| Compound | System | Method | Remark | Result |
|---|---|---|---|---|
| regular Si-Ge bond near the interface of SiO2 on Ge(001) | 0.2 Å into the amorphous SiO2 from interface 2, total charge 0, reaction: Si-Ge + H2O → Si-OH + H-Ge | r2SCAN + harmonic transition-state theory | one path at one site in one model; only H's modes are counted, with one too many at the saddle; no tunnelling; not checked against measurements | hydrogen/deuterium rate ratio of the forward reaction at 125 °C 2.3; hydrogen/deuterium rate ratio of the forward reaction at 400 °C 1.6; kinetic isotope effect on the reverse rate constant, kH/kD, at 125 °C 1.0; kinetic isotope effect on the reverse rate constant, kH/kD, at 400 °C 1.0 |
| gas-phase dissociative ionization e⁻ + CrO2(OH)(OiPr) → CrO2(OiPr) + OH⁺ + 2 e⁻ | - | r2SCAN-D4//ωB97X-D3(BJ) | not checked against measurements; the double hybrid and the other functionals disagree | Eth (thermochemical, 0 K) 16.81 eV |
| clean aluminum (111) surface | ordered monolayer of the phosphonic acid C6H7O3P (R-PO(OH)2 → RPO3H* + ½ H2, R = phenyl) | optB88-vdW on rev-vdW-DF2 geometries | not checked against measurements; a thicker slab binds a little more weakly; a small difference, which magnifies errors | differential reaction energy per molecule from 3.63 to 4.15 molecules/nm² (negative = favorable) -2.9 eV; differential reaction energy per molecule from 4.15 to 4.84 molecules/nm² (negative = favorable) -3.0 eV |
| a single Zn adatom on Mo(211) | - | RPBE | the same calculation in r2SCAN+rVV10 missed its lab check on barriers | Ed (hopping, easiest direction) 0.265 eV; hopping diffusion barrier along the second easiest direction 0.793 eV; exchange-mechanism migration barrier of the adatom at the surface 1.494 eV |